Crystal	Case	Theory	Remark	Reaction threshold energy from thermochemistry at 0 K [eV]
gas-phase ion-pair formation e⁻ + PN → P⁻ + N⁺ + e⁻	parent molecule: phosphorus mononitride	CCSD(T)//ωB97X-D3(BJ)	not checked against measurements	19.89
gas-phase dissociative ionization e⁻ + MoCl5(SMe2) → MoCl4(SMe2)⁺ + Cl + 2 e⁻	-	B2GP-PLYP-D3(BJ)//ωB97X-D3(BJ)	not checked against measurements	9.90
gas-phase dissociative ionization e⁻ + Ga(allyl)Me → Ga(allyl)⁺ + CH3 + 2 e⁻	-	PBE0-D3(BJ)//ωB97X-D3(BJ)	not checked against measurements	8.41
the gas-phase ion-pair formation e⁻ + BCl(NEt2) → B(NEt2)⁺ + Cl⁻ + e⁻	-	ωB97M-V//ωB97X-D3(BJ)	not checked against measurements	8.09
the gas-phase dissociative ionization e⁻ + Si(NMe2)2(NEtMe) → Si(NMe2)(NEtMe) + NMe2⁺ + 2 e⁻	-	r2SCAN-D4//ωB97X-D3(BJ)	not checked against measurements; a ground state's spin is unsure; the ion is taken intact, though it has a lower isomer	10.62
reaction RuCl(CO)₃(g) + e⁻ → RuCl(CO)₂(g) + CO⁺(g) + 2e⁻	-	ωB97M-V//ωB97X-D3(BJ)	not checked against measurements	15.38
reaction AlH₂(CF₃)(g) + e⁻ → AlH₂(g) + CF₃⁺(g) + 2e⁻	-	PBE0-D3(BJ)//ωB97X-D3(BJ)	not checked against measurements	12.24
Sc(OH)₂⁺ + OH⁻ channel in the electron-impact ion-pair dissociation of gas-phase Sc(OH)₃	-	CCSD(T)//ωB97X-D3(BJ)	not checked against measurements	9.83
ionizing electron–MoH(CO)₃ collision in the gas phase that yields the MoH(CO)₂ cation, a neutral CO fragment and 2 free electrons	-	B2GP-PLYP-D3(BJ)//ωB97X-D3(BJ)	not checked against measurements; a ground state's spin is unsure	9.18
gas-phase dissociative ionization e⁻ + ZnMe(SMe) → ZnMe + SMe⁺ + 2 e⁻	-	ωB97M-V//ωB97X-D3(BJ)	not checked against measurements	12.59
gas-phase dissociative electron attachment e⁻ + Co(MeCp)2 → Co(MeCp) + MeCp⁻	-	r2SCAN-D4//ωB97X-D3(BJ)	not checked against measurements	2.55
gas-phase dissociative ionization e⁻ + GaEt3 → GaEt2⁺ + C2H5 + 2 e⁻	-	B2GP-PLYP-D3(BJ)//ωB97X-D3(BJ)	not checked against measurements	8.68
the gas-phase dissociative ionization e⁻ + ReO(OH) → ReO + OH⁺ + 2 e⁻	-	ωB97M-V//ωB97X-D3(BJ)	not checked against measurements; a ground state's spin is unsure; lacks the spin-orbit correction	18.03
gas-phase dissociative electron attachment e⁻ + AlMe3(OMe2) → AlMe2(OMe2) + CH3⁻	-	CCSD(T)//ωB97X-D3(BJ)	not checked against measurements	3.63
the gas-phase dissociative electron attachment e⁻ + IrCl(CO)2 → Ir(CO)2 + Cl⁻	-	ωB97M-V//ωB97X-D3(BJ)	not checked against measurements	0.19
ionizing electron–SiH₂(NSi₂H₆) collision in the gas phase that yields the SiH₂ cation, a neutral NSi₂H₆ fragment and 2 free electrons	-	r2SCAN-D4//ωB97X-D3(BJ)	not checked against measurements	12.70